First-principles data

1. dissociation of adsorbed AlH(CH<sub>3</sub>)Cl into AlH(CH<sub>3</sub>)* and Cl* on Al-terminated θ-CuAl<sub>2</sub>(001): r²SCAN+rVV10//rev-vdW-DF2 (remark: this method puts whole depositions too far uphill) surface reaction energy ΔE, each adsorbate in its own cell 0.29 eV
2. the aqueous cleavage of the Zn-O bond of Zn(OH)(H2O)2-OSn(OH)3 (a cluster model of an oxide of In, Ga, Zn or Sn, such as IGZO or ITO) by OH⁻, 3 further explicit waters, etchant at 1 mol/L, hydrolysis: LC-ωPBE-D3(BJ)/SMD//B3LYP-D4 (remark: this method missed its lab check; the change with temperature is unreliable; the metal has fewer neighbors than in many solids, so may react far more easily than its film; the metal may hold too few waters; ωB97M-V's barriers on metals are below measured ones; forms with a further bridge, which can be much lower, were left out) log10 of the reaction rate per bond in 1/s from the Eyring equation at 80 °C with 1 M etchant 3.3
3. gas-phase reaction Hf(NiPr2)(OMe)3 → Hf(NHiPr)(OMe)3 + propene: r²SCAN-D4//PBE0-D3(BJ) (remark: not checked against measurements) enthalpy of reaction at 298 K 69.0 kJ mol⁻¹
4. metallic silver [Fm-3m], In-Zn pair (In on Ag's site and Zn on Ag's site), supercell of 108 sites, pair distance 5.03 Å, ideal sites 5.03 Å apart, 2 shared host neighbours: RPBE on rescaled r²SCAN geometries (remark: the same calculation in r2SCAN missed its lab check on indium's pairs in Cu and Ag) binding energy (positive for attraction) 0.015 eV
5. MoF6 adsorbed on fluorinated monoclinic HfO2(-111), with 18.3 F per nm², coverage 0.76 per nm², intact: rev-vdW-DF2//r²SCAN+rVV10 (remark: not checked against measurements; the surface is metastable, as it has a lower form; a bond of the surface opens) adsorption energy, defined as E(adsorbate/surface) − E(surface) − E(free adsorbate) -0.28 eV
6. amorphous phase of In-Ga-Zn-O with 4:2:3 cation stoichiometry, Ga atom (bonded to 5 O at 1.86 to 2.13 Å), defect-free quenched configuration #3: LAK on r²SCAN geometries (remark: such values missed their lab check; a learned potential made the glass) quadrupole interaction constant C_Q of the ⁷¹Ga nucleus 14.3 MHz
7. dissociative electron capture by gaseous SnI<sub>4</sub> to give SnI<sub>3</sub> + I⁻: r²SCAN-D4//ωB97X-D3(BJ) (remark: not checked against measurements) 0 K thermochemical limit for the reaction -0.85 eV
8. atomic H adsorbed on bare NiAl(110), coverage 1.08 per nm²: r²SCAN+rVV10 adsorbate net charge from Bader analysis -0.45 e, work function change upon adsorption -0.06 eV, absolute value of the Hirshfeld magnetic moment on the adsorbate 0.00 μB
9. bimolecular gas-phase exchange Rh(CH<sub>2</sub>CHCH<sub>2</sub>)(CO)<sub>2</sub> + SiH<sub>2</sub>Cl<sub>2</sub> → RhCl(CO)<sub>2</sub> + SiH<sub>2</sub>ClCH<sub>2</sub>CHCH<sub>2</sub>: PW6B95-D3(BJ)//ωB97X-D3(BJ) (remark: not checked against measurements) enthalpy of the singlet transition state for step 2 of 2 relative to the separated reactants at 298 K 90.7 kJ mol⁻¹
10. aqueous H<sub>2</sub>O<sub>2</sub> + Sn(OH)<sub>2</sub>(CH<sub>3</sub>)(OSn(OH)<sub>3</sub>) reaction that gives Sn(OH)<sub>3</sub>(OOH) + Sn(OH)<sub>3</sub>(CH<sub>3</sub>), 1 M undissociated species in pure water, implicit solvent only: ωB97M-V/C-PCM//B3LYP-D4 (remark: checked against only a few measurements) free-energy change ΔG from reactants to products at 25 °C 18.3 kJ mol⁻¹
11. gaseous C2HF, name: fluoroacetylene: ωB97M-V//ωB97X-D3(BJ) carbon 2p content of the orbital vacated by vertical electron removal 82 %, fluorine 2p content of the orbital vacated by vertical electron removal 12 %, fraction of the orbital vacated by vertical ionization not spanned by the occupied free-atom shells 6 %, root-mean-square (RMS) radius of the orbital from which the electron is removed in vertical ionization 1.2 Å
12. ZnCl<sub>2</sub>(s) [Pna21], etch reaction ZnCl2(s) + 2 NMe3(g) → ZnCl2(NMe3)2(g): r²SCAN+rVV10 overall reaction energy per removed atom -0.62 eV
13. gas-phase dissociation Si(iBu)Cl3⁻ → SiCl3 + iBu⁻: ωB97M-V//ωB97X-D3(BJ) (remark: not checked against measurements) ΔE of dissociation at 0 K 4.18 eV
14. Mn guest atoms at the symmetric (10-13)[1-210] tilt boundary of hcp Ru, dopant on Ru site, 2.25 dopant atoms/nm²: PBEsol + Landauer transport (remark: the same calculation in r2SCAN missed its lab check on pure metals' clean boundaries; the functionals differ widely on the added resistance; what a magnetic solute adds depends strongly on the functional; may not be converged) segregation-induced change in GB specific resistance 0.039 fΩ m², areal resistance 0.359 fΩ m², 1 − T̄ (T̄ = mean electron transmission probability) 38.6 %, Landauer conductance per unit cross-sectional area 1.073 ×10¹⁵ S/m²
15. the gas-phase dissociative ionization e⁻ + SiMe(OEt)3 → Si(OEt)3⁺ + CH3 + 2 e⁻: PBE0-D3(BJ)//ωB97X-D3(BJ) (remark: not checked against measurements) 0 K thermochemical limit for the reaction 9.87 eV
16. amorphous In-Ga-Zn oxide (In:Ga:Zn = 1:1:4), 12 In atoms, defect-free, quenched sample 2: HSE06 on r²SCAN geometries (remark: such values missed their lab check, which had only other elements; a learned potential made the glass) avg. ¹¹⁵In QCC magnitude (C_Q, all sites) 199 MHz, average absolute nuclear quadrupole coupling constant (C_Q) of ¹¹⁵In for the 5 sites with 5-fold oxygen coordination 223 MHz, average absolute nuclear quadrupole coupling constant (C_Q) of ¹¹⁵In for the 7 sites with 6-fold oxygen coordination 182 MHz
17. GaF<sub>3</sub> (amorphous), reaction GaCl* + 2 F* → Ga vacancy + GaF2Cl(g) at a top Ga atom (originally bonded to 5 F), 1.39 nm² surface cell: ωB97M-V//r²SCAN+rVV10 (remark: not checked against measurements; one site of one small amorphous model) etch product desorption energy 2.96 eV
18. clean CoSi<sub>2</sub>(111) surface with Si–Co–Si trilayer termination, surface Si atom (bonded to 3 Co and 3 Si, and to N of the adsorbate; 0.1 Å below the adsorbate-free surface's top heavy atom) beside intact adsorbed MeNH2, adsorbed at an areal density of 0.91/nm²: r²SCAN on r²SCAN+rVV10 geometries Bader charge on Si in the ground state 0.88 e, net Bader charge of the core-ionized silicon atom, core-hole charge included 0.01 e
19. platinum [Fm-3m], F trapped at a vacancy, equilibrated vacancies, P_F<sub>2</sub> = 1 bar, provided no compound phase forms: r²SCAN+rVV10 on rescaled r²SCAN geometries (remark: not checked against measurements; run without spin, though r2SCAN would give the crystal moments) log₁₀ solubility of F (F/host atomic ratio) at 100 °C -6.7, log₁₀ solubility of F (F/host atomic ratio) at 400 °C -5.1, log₁₀ solubility of F (F/host atomic ratio) at 800 °C -4.3
20. SiH<sub>4</sub>(ads) on surface-fluorinated α-phase Al<sub>2</sub>O<sub>3</sub>(0001) with 15.3 bridging F per 100 Å², molecular adsorbate, areal density 0.73 nm⁻²: RPA@PBEsol//r²SCAN+rVV10 (remark: not checked against measurements) adsorption energy, defined as E(adsorbate/surface) − E(surface) − E(free adsorbate) -0.10 eV
21. Hf(OiPr)4 adsorbed on Si(100)-(2×1), with one OH and one H on each dimer, and every OH on the same side of the row, molecular adsorbate, areal density 0.42 nm⁻²: rev-vdW-DF2//r²SCAN+rVV10 (remark: not checked against measurements; counts from the monomer, though the vapour can be largely dimers) adsorption energy, defined as E(adsorbate/surface) − E(surface) − E(free adsorbate) -1.29 eV
22. amorphous phase of In-Ga-Zn-O with 3:1:1 cation stoichiometry, O atom (bonded to 4 In; 2.82 Å from the defect) at an O vacancy (charge 0; the missing O was bonded to 3 In; nearest metals In at 1.9 Å, In at 1.9 Å, In at 2.0 Å, Ga at 3.5 Å and In at 3.8 Å): LAK on r²SCAN geometries (remark: such values missed their lab check; a learned potential made the glass) ¹⁷O C_Q -3.00 MHz
23. reactant adduct of the vapor-phase abstraction step Al(CH<sub>3</sub>)<sub>3</sub> + Cl → Al(CH<sub>2</sub>)(CH<sub>3</sub>)<sub>2</sub> + HCl, multiplicity: doublet: ωB97M-V//ωB97X-D3(BJ) (remark: not checked against measurements) H(298 K) − ΣH(free reactants, 298 K) -194.1 kJ mol⁻¹
24. Ru(EtCp)2 adsorbed on W(110), with half a layer of O in threefold hollows (2×1), molecular adsorbate, areal density 0.88 nm⁻²: vdW-DF2 (remark: not checked against measurements) adsorption energy, defined as E(adsorbate/surface) − E(surface) − E(free adsorbate) -0.77 eV